DFT results

Task: estimate the DFT-r2SCAN result for GdBeAlO4 (space group Pnma).
Answer: volume 10.7 Å³/atom